Compound	Space group	Theory	Result
ordered In0.5Al1.5O3	R-3	MACE-MPA-0 (machine-learned potential)	atomic volume 10 Å³ per atom
Be2SbTaAs4	Pmm2	r2SCAN	density 5.781 g/cm³; average nearest-neighbor distance ⟨d_NN⟩ 2.367 Å; a-axis lattice constant 3.907 Å; b-axis lattice constant 8.110 Å; c-axis lattice parameter 5.624 Å; average nearest-neighbor distance at the 4-coordinate Be site 2.307 Å